First-principles data

We ran DFT (PBEsol) on Be$_3$Zn$_3$S$_4$Se$_2$ in #8 and found that its effective mass of electrons is 0.21 m0.
We ran DFT (PBEsol) on Si$_3$As$_3$N in #176 and found that its E$_{form}$ is -0.04 eV per atom.
We ran DFT (PBEsol) on a substitutional Sb impurity at the Sn site (site 2 of 3) in Ir$_5$Sn$_7$ in #107 (x_Sb = 14.3%) and found that its density of states within about 0.4 eV of the Fermi energy is 0.297 states/eV per atom.
When AlCu in R-3m is calculated with DFT (PBEsol), the a-axis length is 2.748 angstrom and the lattice parameter c is 12.23 angstrom.
We ran PBE+D3(BJ) on PbSnI$_6$ in #146 and found that its stiffness matrix element C13 is 7.94 GPa, its stiffness matrix element C33 is 20.47 GPa, its stiffness matrix element C44 is 5.63 GPa and its Poisson's ratio (Voigt–Reuss–Hill average) is 0.299.
We ran PET-OMat-S (machine-learned potential) on a (11$\bar{2}$0) slab of TaMoCN in #156 (slab thickness = 8.7 Å) and found that its specific surface energy is 2.13 J m⁻².
When a thin film exposing the (110) face of silicon disulfide (thickness ≈ 10 Å, Se substituted for the outermost S) is calculated with DFT (PBE), the electron affinity χ is 4.23 eV.
We ran DFT (PBEsol) on Ru$_2$PtNi in #156 and found that its E$_{form}$ is 0.03 eV per atom.